| compound | system | method | remark | (0/-2) charge transition level above the VBM of 4H-SiC [eV] | 0/-2 charge-transition level with respect to the 4H-SiC CBM, positive below it [eV] | Fermi level above the amorphous SiO2 VBM at which charge states 0 and -2 have equal formation energy [eV] | trap level (0/-2) below E_C of a-SiO2 [eV] |
|---|---|---|---|---|---|---|---|
| interstitial O defect in the near-interface region of a SiO2/4H-SiC(11-20) stack | 7.4 Å into the 4H-SiC from interface 2, bonded to 1 C + 1 Si at charge 0, bonded to 4 Si at charge -2 | HSE06 | one site in one model; this method missed its lab check | 2.61 | 0.53 | 4.75 | 2.73 |